First-principles data

According to LAK on r2SCAN geometries, a Zn atom (bonded to 4 O; 2.90 Å from the defect) at interstitial H (charge -1; as a hydroxyl; nearest metals Ga at 2.5 Å, Ga at 2.6 Å, Zn at 2.6 Å, Ga at 2.8 Å and Zn at 2.9 Å) in amorphous InGaZnO4 cooled from the melt at 270 K/ps (remark: such values missed their lab check; a learned potential made the glass; it may ionize in a larger cell; metals trap two of the electrons, and in HSE06 such forms are almost never as stable as charge +1) has a C_Q(⁶⁷Zn) of 23.6 MHz.
According to LAK on r2SCAN geometries, a Zn atom (bonded to 4 O; 2.52 Å from the defect) (the higher in coupling of 2 such) at interstitial H (charge -1; as a hydroxyl; nearest metals Zn at 2.5 Å, Zn at 2.5 Å, In at 2.5 Å, Zn at 2.6 Å and Zn at 2.8 Å) in amorphous In-Zn oxide (In:Zn = 1:2) (remark: such values missed their lab check; a learned potential made the glass; metals trap two of the electrons, and in HSE06 such forms are almost never as stable as charge +1; the sign means little, as η is near 1) has a C_Q(⁶⁷Zn) of 13.5 MHz.
At the r2SCAN with semicore states level, a Zn atom (bonded to 4 O at 1.91 to 2.14 Å) in a-InGaZnO (In:Ga:Zn = 1:2:1) (quenched structure 4, no defects) (remark: such values missed their lab check; a learned potential made the glass; the sign means little, as η is near 1) shows a C_Q(⁶⁷Zn) of -23.6 MHz.
According to r2SCAN with semicore states, a Zn atom (bonded to 5 O at 2.00 to 2.12 Å) in a-InGaZnO (In:Ga:Zn = 1:3:2) (quenched structure 4, no defects) (remark: such values missed their lab check; a learned potential made the glass) has a C_Q(⁶⁷Zn) of -15.5 MHz.
At the r²SCAN level, a Zn atom (bonded to 4 O at 1.87 to 2.13 Å) in a-InGaZnO (In:Ga:Zn = 4:2:3) (quenched structure 6, no defects) (remark: such values missed their lab check; a learned potential made the glass) shows a C_Q(⁶⁷Zn) of 35.6 MHz and an asymmetry parameter of the nuclear quadrupole interaction of 0.64.
According to r2SCAN with semicore states, a Zn atom (bonded to 4 O at 1.93 to 2.03 Å) in amorphous In-Zn oxide (In:Zn = 5:1) (defect-free, quenched sample 1) (remark: such values missed their lab check; a learned potential made the glass) has a C_Q(⁶⁷Zn) of 22.5 MHz.
At the HSE06 on r2SCAN geometries level, a Zn atom (bonded to 4 O; 3.84 Å from the defect) at an O vacancy holding two H (charge 0; as two H on metals; the missing O was bonded to 1 Ga and 3 Zn; nearest metals Ga at 1.9 Å, Zn at 2.0 Å, Zn at 2.0 Å, Zn at 2.3 Å and Ga at 3.4 Å) in a-InGaZnO (In:Ga:Zn = 1:3:6) (remark: such values missed their lab check; a learned potential made the glass; the sign means little, as η is near 1) shows a C_Q(⁶⁷Zn) of 22.4 MHz.
At the HSE06 on r2SCAN geometries level, a Zn atom (bonded to 4 O; 2.91 Å from the defect) at interstitial H (charge -1; as a hydroxyl; nearest metals In at 2.6 Å, In at 2.7 Å, In at 2.7 Å, Zn at 2.9 Å and Zn at 3.1 Å) in amorphous InZnO_x (In/Zn = 1/1) (remark: such values missed their lab check; a learned potential made the glass; metals trap two of the electrons, and in HSE06 such forms are almost never as stable as charge +1; includes a lasting rearrangement of the glass) shows a C_Q(⁶⁷Zn) of 13.0 MHz.
According to r2SCAN with semicore states, a Zn atom (bonded to 5 O at 2.01 to 2.27 Å) in a-InGaZnO (In:Ga:Zn = 2:1:2) (quenched structure 1, no defects) (remark: such values missed their lab check; a learned potential made the glass) has a C_Q(⁶⁷Zn) of -13.9 MHz.
At the HSE06 on r2SCAN geometries level, a Zn atom (bonded to 4 O at 1.91 to 2.04 Å) (the higher in coupling of 2 such) in a-InGaZnO (In:Ga:Zn = 1:1:4) (quenched structure 3, no defects) (remark: such values missed their lab check; a learned potential made the glass) shows a C_Q(⁶⁷Zn) of 20.0 MHz.
At the LAK on r2SCAN geometries level, a Zn atom (bonded to 4 O at 1.95 to 2.05 Å) (the lower in coupling of 2 such) in amorphous InZnO_x (In/Zn = 1/3) (quenched structure 4, no defects) (remark: such values missed their lab check; a learned potential made the glass) shows a C_Q(⁶⁷Zn) of 12.3 MHz.
According to r²SCAN, a Zn atom (bonded to 4 O; 3.45 Å from the defect) at interstitial H (charge -1; as a hydroxyl; nearest metals Zn at 2.2 Å, In at 2.5 Å, In at 2.7 Å, Ga at 3.3 Å and Ga at 3.3 Å) in amorphous In-Ga-Zn oxide (In:Ga:Zn = 3:1:2) (remark: such values missed their lab check; a learned potential made the glass; the structure isn't a minimum in HSE06; it may ionize in a larger cell; metals trap two of the electrons, and in HSE06 such forms are almost never as stable as charge +1; includes a lasting rearrangement of the glass; the sign means little, as η is near 1) has a C_Q(⁶⁷Zn) of 23.3 MHz and an asymmetry parameter of the nuclear quadrupole interaction of 0.92.
According to LAK on r2SCAN geometries, a Zn atom (bonded to 4 O; 3.96 Å from the defect) at interstitial H (charge +1; as a hydroxyl; nearest metals Ga at 2.4 Å, Zn at 2.5 Å, Zn at 2.6 Å, Zn at 2.8 Å and Ga at 2.9 Å) in a-InGaZnO (In:Ga:Zn = 1:1:2) (remark: such values missed their lab check; a learned potential made the glass) has a C_Q(⁶⁷Zn) of -29.1 MHz.
At the r²SCAN level, a Zn atom (neighbours O at 1.87, 1.91 and 1.97 Å; nearest metal Ga at 2.88 Å; 2.3 Å from the defect) at an O vacancy (charge +2; the missing O was bonded to 1 Ga and 3 Zn; nearest metals Zn at 2.1 Å, Zn at 2.2 Å, Zn at 2.3 Å, Ga at 2.4 Å and Zn at 3.5 Å) in amorphous GaZnO_x (Ga/Zn = 1/5) (remark: such values missed their lab check; a learned potential made the glass; includes a lasting rearrangement of the glass) shows a C_Q(⁶⁷Zn) of 51.2 MHz and an asymmetry parameter of the nuclear quadrupole interaction of 0.25.
According to LAK on r2SCAN geometries, a Zn atom (neighbours O at 1.93, 1.94 and 2.02 Å; H at 1.56 Å; nearest metal Zn at 2.75 Å; 1.56 Å from the defect) at an O vacancy holding one H (charge -1; as H on metal; the missing O was bonded to 3 In and 1 Zn; nearest metals In at 1.8 Å, In at 2.0 Å, Zn at 2.1 Å, In at 3.2 Å and In at 3.4 Å) in amorphous InZnO_x (In/Zn = 2/1) (remark: such values missed their lab check; a learned potential made the glass; it may ionize in a larger cell; metals trap two of the electrons, and in HSE06 such forms are almost never as stable as charge +1; includes a lasting rearrangement of the glass) has a C_Q(⁶⁷Zn) of 21.5 MHz and an asymmetry parameter of the nuclear quadrupole interaction of 0.50.
At the HSE06 on r2SCAN geometries level, a Zn atom (bonded to 4 O; 3.96 Å from the defect) at an O vacancy (charge 0; the missing O was bonded to 1 In, 1 Ga and 1 Zn; nearest metals Ga at 1.5 Å, Zn at 1.7 Å, In at 2.4 Å, Zn at 3.2 Å and In at 3.7 Å) in a-InGaZnO (In:Ga:Zn = 5:1:6) (remark: such values missed their lab check; a learned potential made the glass) shows a C_Q(⁶⁷Zn) of -19.7 MHz.